Al3As2P (P3m1) by GGA-PBEsol -> electron band mass 0.32 m_e
BaZnOSe (Pm), -1.5% (001) biaxial strain by GGA-PBE -> electron band mass 0.37 m_e
Cd3Bi2S2Cl8 (C2/m) by PBE+D3(BJ) -> electron band mass 0.79 m_e
ordered Sc0.75Al0.25N (P-43m), -0.75% uniaxial strain parallel to [110] by GLLB-SC -> electron band mass 0.44 m_e
HgMg2S2Se (Imm2) by PW91 -> electron band mass 0.18 m_e
LaLuO3 (P21/m), -1% biaxial strain in the (001) plane by GGA-PBEsol (remark: doubtful) -> electron band mass 1.39 m_e
Pb4GeSeTe4 (R3m), +1.6% (0001) biaxial strain by GGA-PBEsol -> electron band mass 0.51 m_e
In8Te2Se5S, 2D sheet, uniaxial ΔL/L_0 = +3% along the in-plane direction orthogonal to a shortest lattice vector by PBE+D3(BJ) -> electron band mass 0.17 m_e
Cs3LuBr6 (Fm-3m), 1.5 GPa by r2SCAN meta-GGA -> electron band mass 0.38 m_e
AlSbO4 (P3221) by rSCAN -> electron band mass 0.49 m_e
AlBN2 (P-4m2), -2.4% (001) biaxial strain by DFT-LDA -> electron band mass 0.49 m_e
Li2PdBr4 (P4/mmm) by GGA-PBEsol -> electron band mass 0.55 m_e
YIn5N6 (P-3m1) by r2SCAN meta-GGA -> electron band mass 0.12 m_e
ScCu3Se3 (R-3), 5 GPa by vdW-DF -> electron band mass 0.98 m_e
HfSiC2 (P63mc) by GGA-PBE -> electron band mass 0.53 m_e
Si3Ge3N8 (Pm), -1.2% biaxial strain in the (001) plane by GGA-PBE -> electron band mass 0.38 m_e
InGa5P3As3 (P3m1) by r2SCAN meta-GGA -> electron band mass 0.08 m_e
W2Mo2STe7 (Pm), +2% uniaxial strain parallel to [100] by rev-vdW-DF2 -> electron band mass 0.65 m_e
HgBe3S4 (P3m1) by DFT-LDA -> electron band mass 0.29 m_e
Te2P2O9 (Cc), +0.5% uniaxial strain parallel to [100] by GGA-PBE (remark: doubtful) -> electron band mass 2.28 m_e
CuAlTi2O6 (R3), -2.25% (0001) biaxial strain by GGA-PBEsol (remark: doubtful) -> electron band mass 2.78 m_e
SrCaTi2O6 (Cmmm) by r2SCAN meta-GGA -> electron band mass 0.61 m_e
cubic BaZrO3 (Pm-3m), -2.4% uniaxial strain along [110] by GGA-PBE -> electron band mass 0.49 m_e
MgAl2S2Se2 (R-3m), -2.4% (0001) biaxial strain by SCAN -> electron band mass 0.42 m_e
MgCdZn2O4 (C2), C2 ordering by mBJ -> electron band mass 0.38 m_e
NaAg3Li4S4 (P-43m) by DFT-LDA -> electron band mass 0.19 m_e
ordered Sn0.5Si0.5O2 (C2), 1.5 GPa by GGA-PBE -> electron band mass 0.62 m_e
LiFeS2O8 (C2/m) by GGA-PBEsol (remark: doubtful) -> electron band mass 3.30 m_e
monoclinic HfO2 (P21/c), +2.4% biaxial strain in the (001) plane by GGA-PBEsol -> electron band mass 1.35 m_e
PbCaSn2O6 (P4/mmm) by WC -> electron band mass 0.22 m_e
ordered Ge0.5Si0.5O2 (I41md) by GGA-PBE -> electron band mass 0.32 m_e
natisite-type Li2TiSiO5, -0.75% (001) biaxial strain by r2SCAN meta-GGA -> electron band mass 2.25 m_e